Simulation summary

| Crystal | Space group | Case | Theory | Result | experiment |
|---|---|---|---|---|---|
| epsilon-triiron carbide | - | - | r2SCAN-L | magnetic moment 1.5 μB/atom | Fe3C (cementite, Pnma): saturation moment per atom = 1.2 μB (291 K, average per Fe atom at 18 C) |
| Sr2Rh | Fm-3m | - | DFT-PBEsol | formation enthalpy -0.1 eV/atom | - |
| Cu2In2PdPtZr2 | No. 47 | superlattice with a 2 + 2 repeat | DFT-r2SCAN | average volume per atom 17 Å³/atom | - |
| Mn2FeGa | P4/mmm | - | r2SCAN+SOC | DOS near EF (about ±0.4 eV) 0.686 states/eV per atom; maximum site-projected spin moment 2.806 μ_B; maximum absolute site-resolved orbital moment m_orb 0.028 μ_B | - |